{"compound": "[Ni(C6H4O2)2(H2O)2]²⁻ in aqueous solution", "system": "octahedral, triplet, ligand bound by 4 phenolic O; ligand, in any protonation state: catecholate", "method": "ωB97M-V/SMD//B3LYP-D4 with no outer waters", "intrinsic atomic orbital charge on Ni [e]": 1.35, "mean intrinsic atomic orbital charge per catecholate ligand [e]": -1.69, "mean intrinsic atomic orbital charge per water ligand [e]": 0.02, "intrinsic atomic orbital charge on the most positive H [e]": 0.424, "spin population on Ni": 1.75}
{"compound": "[Ni(C8H4O4)(H2O)5]⁰(aq)", "system": "octahedral, triplet, ligand bound by 1 carboxyl O; ligand, in any protonation state: phthalate", "method": "ωB97M-V/SMD//B3LYP-D4 with no outer waters", "intrinsic atomic orbital charge on Ni [e]": 1.39, "intrinsic atomic orbital charge on the phthalate ligand [e]": -1.61, "mean intrinsic atomic orbital charge per water ligand [e]": 0.04, "intrinsic atomic orbital charge on the most positive H [e]": 0.434, "spin population on Ni": 1.78}
{"compound": "aqueous-phase [Ni(HO2)3(H2O)3]−", "system": "octahedral, triplet, ligand bound by 3 O, protonated at O ×3; ligand, in any protonation state: peroxide", "method": "ωB97M-V/SMD//B3LYP-D4 with no outer waters", "intrinsic atomic orbital charge on Ni [e]": 1.34, "mean intrinsic atomic orbital charge per HO2 ligand [e]": -0.82, "mean intrinsic atomic orbital charge per water ligand [e]": 0.04, "intrinsic atomic orbital charge on the most positive H [e]": 0.428, "spin population on Ni": 1.73}
{"compound": "aqueous-phase [Ni(NH2OH)(H2O)5]2+", "system": "octahedral, triplet, ligand bound by 1 amine N, protonated at O on N; ligand, in any protonation state: hydroxylamine", "method": "ωB97M-V/SMD//B3LYP-D4 with no outer waters", "intrinsic atomic orbital charge on Ni [e]": 1.39, "intrinsic atomic orbital charge on the NH2OH ligand [e]": 0.16, "mean intrinsic atomic orbital charge per water ligand [e]": 0.09, "intrinsic atomic orbital charge on the most positive H [e]": 0.435, "spin population on Ni": 1.76}
{"compound": "[Ni(C5HF6O2)(H2O)4]⁺ dissolved in water", "system": "octahedral, triplet, ligand bound by 2 carbonyl O; ligand, in any protonation state: hexafluoroacetylacetonate", "method": "ωB97M-V/SMD//B3LYP-D4 with no outer waters", "intrinsic atomic orbital charge on Ni [e]": 1.40, "intrinsic atomic orbital charge on the hexafluoroacetylacetonate ligand [e]": -0.77, "mean intrinsic atomic orbital charge per water ligand [e]": 0.09, "intrinsic atomic orbital charge on the most positive H [e]": 0.436, "spin population on Ni": 1.77}
{"compound": "[Ni(CN)(H2O)5]⁺ dissolved in water", "system": "octahedral, triplet, ligand bound by 1 C; ligand, in any protonation state: cyanide", "method": "ωB97M-V/SMD//B3LYP-D4 with no outer waters", "intrinsic atomic orbital charge on Ni [e]": 1.35, "intrinsic atomic orbital charge on the CN ligand [e]": -0.80, "mean intrinsic atomic orbital charge per water ligand [e]": 0.09, "intrinsic atomic orbital charge on the most positive H [e]": 0.433, "spin population on Ni": 1.76}
{"compound": "[Ni(C6H4N3)(H2O)5]⁺ dissolved in water", "system": "octahedral, triplet, ligand bound by 1 ring N; ligand, in any protonation state: benzotriazole", "method": "ωB97M-V/SMD//B3LYP-D4 with no outer waters", "intrinsic atomic orbital charge on Ni [e]": 1.38, "intrinsic atomic orbital charge on the benzotriazole ligand [e]": -0.76, "mean intrinsic atomic orbital charge per water ligand [e]": 0.07, "intrinsic atomic orbital charge on the most positive H [e]": 0.433, "spin population on Ni": 1.77}
{"compound": "[Ni(C4H2O4)(H2O)5]⁰(aq)", "system": "octahedral, triplet, ligand bound by 1 carboxyl O; ligand, in any protonation state: maleate", "method": "ωB97M-V/SMD//B3LYP-D4 with no outer waters", "intrinsic atomic orbital charge on Ni [e]": 1.39, "intrinsic atomic orbital charge on the maleate ligand [e]": -1.61, "mean intrinsic atomic orbital charge per water ligand [e]": 0.04, "intrinsic atomic orbital charge on the most positive H [e]": 0.434, "spin population on Ni": 1.77}
{"compound": "[Ni(H3SiO4)(OH)(H2O)4]⁰(aq)", "system": "octahedral, triplet, ligand bound by 1 O, protonated at O ×3; ligand, in any protonation state: silicate", "method": "ωB97M-V/SMD//B3LYP-D4 with no outer waters", "intrinsic atomic orbital charge on Ni [e]": 1.38, "intrinsic atomic orbital charge on the H3SiO4 ligand [e]": -0.95, "intrinsic atomic orbital charge on the hydroxide ligand [e]": -0.69, "mean intrinsic atomic orbital charge per water ligand [e]": 0.06, "intrinsic atomic orbital charge on the most positive H [e]": 0.429, "spin population on Ni": 1.77}
{"compound": "[Ni(H3SiO4)(H2O)5]⁺ dissolved in water", "system": "octahedral, triplet, ligand bound by 1 O, protonated at O ×3; ligand, in any protonation state: silicate", "method": "ωB97M-V/SMD//B3LYP-D4 with no outer waters", "intrinsic atomic orbital charge on Ni [e]": 1.40, "intrinsic atomic orbital charge on the H3SiO4 ligand [e]": -0.74, "mean intrinsic atomic orbital charge per water ligand [e]": 0.07, "intrinsic atomic orbital charge on the most positive H [e]": 0.433, "spin population on Ni": 1.78}
{"compound": "[Ni(C6H5O)(H2O)5]⁺ dissolved in water", "system": "octahedral, triplet, ligand bound by 1 phenolic O; ligand, in any protonation state: phenolate", "method": "ωB97M-V/SMD//B3LYP-D4 with no outer waters", "intrinsic atomic orbital charge on Ni [e]": 1.40, "intrinsic atomic orbital charge on the phenolate ligand [e]": -0.82, "mean intrinsic atomic orbital charge per water ligand [e]": 0.09, "intrinsic atomic orbital charge on the most positive H [e]": 0.433, "spin population on Ni": 1.77}
{"compound": "[NiCl(OH)(H2O)4]⁰(aq)", "system": "octahedral, spin multiplicity 3", "method": "ωB97M-V/SMD//B3LYP-D4 with no outer waters", "intrinsic atomic orbital charge on Ni [e]": 1.35, "intrinsic atomic orbital charge on the Cl ligand [e]": -0.81, "intrinsic atomic orbital charge on the hydroxide ligand [e]": -0.82, "mean intrinsic atomic orbital charge per water ligand [e]": 0.07, "intrinsic atomic orbital charge on the most positive H [e]": 0.428, "spin population on Ni": 1.77}
{"compound": "aqueous [Ni(H2PO4)2(H2O)4]", "system": "octahedral, triplet, ligand bound by 2 phosphoryl O, protonated at phosphoryl O ×4; ligand, in any protonation state: phosphate", "method": "ωB97M-V/SMD//B3LYP-D4 with no outer waters", "intrinsic atomic orbital charge on Ni [e]": 1.40, "mean intrinsic atomic orbital charge per H2PO4 ligand [e]": -0.82, "mean intrinsic atomic orbital charge per water ligand [e]": 0.06, "intrinsic atomic orbital charge on the most positive H [e]": 0.439, "spin population on Ni": 1.78}
{"compound": "[Ni(HS)(H2O)5]⁺ dissolved in water", "system": "octahedral, triplet; ligand, in any protonation state: sulfide", "method": "ωB97M-V/SMD//B3LYP-D4 with no outer waters", "intrinsic atomic orbital charge on Ni [e]": 1.32, "intrinsic atomic orbital charge on the HS ligand [e]": -0.73, "mean intrinsic atomic orbital charge per water ligand [e]": 0.08, "intrinsic atomic orbital charge on the most positive H [e]": 0.432, "spin population on Ni": 1.74}
{"compound": "aqueous-phase [Ni(NH3)2(H2O)4]2+", "system": "octahedral, spin multiplicity 3", "method": "ωB97M-V/SMD//B3LYP-D4 with no outer waters", "intrinsic atomic orbital charge on Ni [e]": 1.37, "mean intrinsic atomic orbital charge per ammonia ligand [e]": 0.14, "mean intrinsic atomic orbital charge per water ligand [e]": 0.09, "intrinsic atomic orbital charge on the most positive H [e]": 0.432, "spin population on Ni": 1.75}
{"compound": "aqueous-phase [Ni(C4H3O6)(H2O)3]−", "system": "octahedral, triplet, ligand bound by 1 alcohol O and 2 carboxyl O, protonated at alcohol O; ligand, in any protonation state: L-tartrate", "method": "ωB97M-V/SMD//B3LYP-D4 with no outer waters", "intrinsic atomic orbital charge on Ni [e]": 1.36, "intrinsic atomic orbital charge on the L-tartrate ligand [e]": -2.59, "mean intrinsic atomic orbital charge per water ligand [e]": 0.08, "intrinsic atomic orbital charge on the most positive H [e]": 0.429, "spin population on Ni": 1.75}
{"compound": "[Ni(NO3)(OH)(H2O)4]⁰(aq)", "system": "octahedral, triplet, ligand bound by 1 O; ligand, in any protonation state: nitrate", "method": "ωB97M-V/SMD//B3LYP-D4 with no outer waters", "intrinsic atomic orbital charge on Ni [e]": 1.38, "intrinsic atomic orbital charge on the NO3 ligand [e]": -0.85, "mean intrinsic atomic orbital charge per water ligand [e]": 0.07, "intrinsic atomic orbital charge on the hydroxide ligand [e]": -0.80, "intrinsic atomic orbital charge on the most positive H [e]": 0.430, "spin population on Ni": 1.77}
{"compound": "aqueous [NiF(H2O)5]⁺", "system": "octahedral, triplet", "method": "ωB97M-V/SMD//B3LYP-D4 with no outer waters", "intrinsic atomic orbital charge on Ni [e]": 1.42, "intrinsic atomic orbital charge on the F ligand [e]": -0.85, "mean intrinsic atomic orbital charge per water ligand [e]": 0.09, "intrinsic atomic orbital charge on the most positive H [e]": 0.434, "spin population on Ni": 1.79}